{"compound": "Au2Gd", "space_group": "I4/mmm, tetragonal", "method": "r²SCAN", "interband ε2 (0.5 eV)": 20, "interband ε2 (0.75 eV)": 14, "interband ε2 (1 eV)": 15, "interband ε2 (1.25 eV)": 21, "interband ε2 (1.5 eV)": 23, "interband ε2 (2 eV)": 14}
{"compound": "LaCu5Si3", "space_group": "Cmcm", "method": "r²SCAN", "interband ε2 (3 eV)": 12, "interband ε2 (5 eV)": 8.8}